Simulation summary

Compound & Symmetry & Method & Remark & Formation energy per atom [eV/atom] \\
\hline
Zn$_{3}$S$_{2}$Te & I-4m2, tetragonal & PET-OMat-S (machine-learned potential) & - & -0.7 \\
Sn2GeSi & C2 & DFT (PBEsol) & - & 0.1 \\
VFe$_{2}$ScN & P4/mmm, tetragonal & optB88-vdW & doubtful: it includes the strain energy of another functional's geometry & -0.4 \\
BaSrI2Cl2 & R3m & SevenNet-l3i5 (machine-learned potential) & - & -2.1 \\